At the B3LYP-D4/C-PCM with 12 explicit outer waters level, [As(C$_2$H$_3$O$_2$)$_2$(OH)(H$_2$O)](aq) (seesaw, singlet, ligand bound by 2 carboxyl O; ligand, in any protonation state: acetate) shows a mean bond length from As to the ligand's carboxyl O of 1.909 Å, a mean bond length from As to hydroxide of 1.775 Å, a mean bond length from As to water of 2.697 Å, a number of hydrogen bonds donated to the outer waters of 2 and a number of hydrogen bonds accepted from the outer waters of 5.